DFT results

Formula & Space group & Case & Functional & Limiting band-offset barrier for carriers from GaAs (G₀W₀) [eV] \\
\hline
chalcopyrite MgSnAs2 & I-42d & (110) surface, against: GaAs & band alignment in G0W0 (on r2SCAN's bands) & -0.32 \\